compound; space group; case; theory; remark; result
Pt3Cu2; R-3m, rhombohedral; at 12 GPa; HSE06; doubtful: the average over energy may be far from the value at the Fermi level itself, and can even change the other way; DOS within ~0.2 eV of EF 0.466 states/eV per atom
Ca10CuAg; I4/mmm, tetragonal; +1.2% biaxial strain in the (110) plane; r²SCAN; -; volume 37 Å³ per atom
MgTaRuIr; F-43m; -; LDA; -; "GH 126.7 GPa; Hill Young's modulus EH 324.7 GPa; elastic tensor component C11 409.5 GPa; elastic tensor component C12 166.7 GPa; elastic tensor component C44 130.3 GPa; polycrystalline Poisson's ratio ν (Hill average) 0.281"
CuPb2P3; Imm2, orthorhombic; -; r²SCAN; -; volume 24 Å³ per atom